YNiAl₂ intermetallic in Cmcm, orthorhombic, r2SCAN-relaxed structure, a < c < b / LAK + Boltzmann transport with a constant mean free path (remark: the same calculation in r2SCAN missed its lab check; so anisotropic that a polycrystal's value can lie far from the mean) / apparent carrier concentration from the magnitude of the mean Hall coefficient at 295 K: 2.63 ×10²² cm⁻³ / Hall mobility per nanometre of carrier mean free path (T = 295 K): 1.35 cm²/(V s)